{"formula": "single-silanol-terminated (101) surface of α-cristobalite SiO2 with a hydroxyl density of 4.9 nm⁻²", "case": "etch step (*O)2TiF2 + HF(g) + H2O(g) → (*O)TiF3 + *OH + H2O(g) (HF breaking the Ti-O back bond, with H2O as the proton's relay; once the site has reacted with 1 HF; Ti in place of the reacting Si atom; the site also has a dative bond to *OH), periodic slab with a lateral area of 1.63 nm²", "xc": "RPBE//r²SCAN+rVV10", "remark": "r2SCAN+rVV10 missed its lab check on barriers", "Ea (from the adsorbed state) [eV]": 0.44, "ETS (relative to separated reactants) [eV]": -0.03, "Ea,rev (from adsorbed products) [eV]": 0.32, "overall energy barrier (largest increase from any state to a subsequent one, including desorption) [eV]": 0.44}
{"formula": "Si(100)-(2×1), with one F on each dimer atom", "case": "etch step F2(g) → F (on a further Si and a further Si) + F (on a further Si), with the surface's Si-Si parted (the first reaction of F2 near the Ge-Si back bond of (*Si)GeF3; once the site has reacted with 2 F2; Ge in place of the reacting Si atom), 1.18 nm² cell", "xc": "rev-vdW-DF2//r²SCAN+rVV10", "remark": "r2SCAN+rVV10 missed its lab check on barriers; another bond may react more easily; the saddle may be that of another motion", "Ea from the adsorbed state [eV]": 0.06, "ETS relative to the separated reactants [eV]": -0.04, "backward reaction barrier [eV]": 5.38, "effective activation energy Ea,eff (largest uphill climb from any state to a later one) [eV]": 0.06}
{"formula": "clean Si(001)-(2×1)", "case": "reaction GeH4(g) → GeH3* + H* (dissociative adsorption; GeH3 goes to the Ge atom and H to the Si atom) at the two atoms of one dimer (bare Si and bare Ge), 2.36 nm² slab cell", "xc": "r²SCAN+rVV10", "remark": "this method missed its lab check on barriers", "Ea from the adsorbed state [eV]": 0.45, "TS energy vs. separated reactants [eV]": -0.09, "backward reaction barrier [eV]": 2.01, "maximum uphill energy along the reaction pathway, from any state to any later one [eV]": 0.45}
{"formula": "W(110) + 8.0 F nm⁻² (terrace)", "case": "etch step *WOF + *F → WOF2(g) (the W is an adatom, and takes F from the terrace), lateral cell area of 1.13 nm²", "xc": "rev-vdW-DF2//r²SCAN+rVV10", "remark": "not checked against measurements; a higher saddle may lie on the way; other bonds change too; the saddle may be that of another motion", "activation energy Ea [eV]": 0.81}
{"formula": "β-Si3N4(0001) with 6.0 NH2 and 6.0 NH per nm²", "case": "etch step (*N)2(*NH)SiF + HF(g) → (*N)2SiF2···*NH2 (HF adding across the Si-N back bond (to *NH); biaxially strained by -4%), 1.38 nm² cell", "xc": "HSE06-D3(BJ)//r²SCAN+rVV10 with a ωB97M-V cluster correction", "remark": "r2SCAN+rVV10 missed its lab check on barriers; a lower path may exist", "Ea (from the adsorbed state) [eV]": 1.47, "ETS (relative to separated reactants) [eV]": 1.02, "ΔE‡_rev [eV]": 0.68}
{"formula": "Ge(001)-(2×1):H surface, apart from the reacting sites", "case": "reaction B(CH3)3(g) → B(CH3)2* + CH3* (dissociative adsorption) at the two atoms of one dimer (bare Ge and bare Ge), 2.56 nm² slab cell", "xc": "RPBE//r²SCAN+rVV10", "remark": "r2SCAN+rVV10 missed its lab check on barriers", "Ea from the adsorbed state [eV]": 0.62, "TS energy vs. separated reactants [eV]": 0.97, "backward reaction barrier [eV]": 1.40, "maximum uphill energy along the reaction pathway, from any state to any later one [eV]": 0.97}
{"formula": "a-HfO2 with 6.7 F/nm²", "case": "ligand transfer F* + Si(CH3)3(NMe2) → NMe2* + SiF(CH3)3, which hands NMe2 to a top Hf atom (originally bonded to 5 F and 1 O), lateral cell area of 1.19 nm²", "xc": "r²SCAN+rVV10", "remark": "this method missed its lab check on barriers; one patch of a glass that a learned potential made; the surface is metastable, as it has a lower form", "Ea from the adsorbed state [eV]": 1.25, "ETS relative to the separated reactants [eV]": 0.05, "reverse activation barrier relative to the adsorbed products [eV]": 0.54, "overall barrier including desorption (largest rise from any state to a later one) [eV]": 1.25}
{"formula": "clean Mo(110) surface", "case": "reaction C6H9* + H2 → hexyne + H* at a full inhibitor layer of 3-hexyne (bound by hexyne → C6H9* + ½ H2; 3.3 per nm²), lateral cell area: 1.54 nm²", "xc": "r²SCAN+rVV10", "remark": "this method missed its lab check on layers' densities and losses; a lower path may exist; the reference surface relaxed to a lower form; the saddle covers only part of the step; the saddle may be that of another motion; the top comes before the co-reactant splits", "activation barrier relative to the adsorbed state [eV]": 0.67, "apparent activation energy relative to the separated reactants [eV]": 0.50}
{"formula": "amorphous TiO2 with 4.1 OH per nm²", "case": "reaction O-H* + MoF6 → O-MoF5* + HF (with that O pulled off the surface in the product's settled form), 1.46 nm² cell", "xc": "r²SCAN+rVV10", "remark": "this method missed its lab check on barriers; a higher saddle may lie on the way; an unconfirmed saddle; one patch of a glass that a learned potential made", "activation barrier relative to the adsorbed state [eV]": 0.67, "apparent activation energy relative to the separated reactants [eV]": -0.39}
{"formula": "HfF4(100) with a single HfF4 unit added", "case": "ligand transfer F* + SiCl2(CH3)2 → Cl* + SiFCl(CH3)2, which hands Cl to the added Hf atom (originally bonded to 6 F), lateral cell area of 1.52 nm²", "xc": "rev-vdW-DF2//r²SCAN+rVV10", "remark": "r2SCAN+rVV10 missed its lab check on barriers", "Ea from the adsorbed state [eV]": 0.65, "ETS relative to the separated reactants [eV]": 0.09, "reverse activation barrier relative to the adsorbed products [eV]": 0.88, "overall barrier including desorption (largest rise from any state to a later one) [eV]": 0.65}
{"formula": "a-Al2O3 with an OH site density of 7.2 sites/nm²", "case": "reaction O-H* + CoCp2 → O-Co(C5H5)* + CpH (CoCp2 = bis(cyclopentadienyl)cobalt), lateral cell area: 1.11 nm²", "xc": "HSE06-D3(BJ)//r²SCAN+rVV10", "remark": "r2SCAN+rVV10 missed its lab check on barriers; a spin crossing wasn't calculated; its electronic state is in doubt; one patch of a glass that a learned potential made; the slab has a lower form", "activation barrier relative to the adsorbed state [eV]": 1.29, "apparent activation energy relative to the separated reactants [eV]": 0.35}